Formula  Space group  Functional  Result
Pt-Pd-Cu compound PtPd2Cu  Cmcm  DFT-PBEsol  DOS within ~0.2 eV of EF 1.498 states/eV per atom
Pd-Pt-Ni compound PdPtNi3  Pm  DFT-HSE06  calculated band gap Eg 0.00 eV